Simulation summary

W3Te4S2 in P3m1 was studied in hybrid DFT (HSE06), where its calculated Eg (with SOC) equals 0.00 eV.